First-principles data

methylated amorphous SiO2 (a model of SiOCH), with 2.8 Si-CH3 and 1.4 OH per nm², reaction [C4H9O3P]H* + MoCl5 → [C4H9O3P]MoCl4* + HCl at a full inhibitor layer of butylphosphonic acid (bound by BuPO3H2 + OH* → PC4H10O3* + H2O; 0.7 per nm²), 1.45 nm² cell, gas at 10 Pa by transition-state theory on optB88-vdW//r²SCAN+rVV10 (remark: not checked against measurements; a chelated product may be lower; one patch of a glass that a learned potential made; the slab may have a lower form; with estimated vibrations) -> log₁₀ of the net reaction rate per surface site (s⁻¹) at 250 °C, side reactions ignored 3.4, log₁₀ of the net reaction rate per surface site (s⁻¹) at 400 °C, side reactions ignored 3.3, log₁₀ of the net reaction rate per surface site (s⁻¹) at 550 °C, side reactions ignored 2.8